| compound | symmetry | system | functional | remark | result | experiment |
|---|---|---|---|---|---|---|
| alpha-B | R-3m | uniaxial strain ε = +1.5% along [11-20] | MGGAC | - | calculated band-gap energy 2.12 eV | unstrained B (β-rhombohedral, R-3m): band gap = 1.56 eV |
| NbV2Mo3 | C2/m | - | r²SCAN | - | volume per atom 15.2 Å³/atom | - |
| CsClF6 | R-3 | - | r2SCAN+D3(BJ)-ATM | doubtful | me* 3.14 m_e | - |
| Gd3PdRh5In3 | Imm2 | - | GGA-PBEsol | doubtful: the cell and its end members may not have kept one structure | ΔH_mix relative to GdPd2In (Fm-3m) and GdRh2In (Fm-3m) 16.78 meV per atom | - |